{"formula": "ScBi3Sb2Te9", "sg": "No. 156", "case": "neutral Sb-on-Bi antisite (SbBi) (site 3 of 3), 45-atom cell, from the pure elements", "xc": "HSE06+D3(BJ)", "remark": "doubtful: it includes the strain energy of another functional's geometry", "formation energy [eV]": 0.38}
{"formula": "UTcC2", "sg": "No. 62", "case": "N incorporated on the C sublattice (NC) (next to 2 Tc and 4 U), 12.5% N", "xc": "DFT (r2SCAN)", "electronic density of states near the Fermi level (within about 0.4 eV) [states/eV per atom]": 1.242}
{"formula": "Zn2ZrSn3O10", "sg": "No. 8", "xc": "rigid-ion Morse (force field)", "K_0 [GPa]": 148}
{"formula": "V3Cr", "sg": "Immm", "case": "(010) surface, 8.3 Å film", "xc": "DFT (r2SCAN)", "work function φ [eV]": 4.82}